First-principles data

According to r2SCAN, the neutral gallium vacancy (V_Ga) (4-fold site) in YPtGa3 (I-4m2) (25-atom host supercell, chemical potentials taken from the elemental phases) has a ΔEf of 0.60 eV.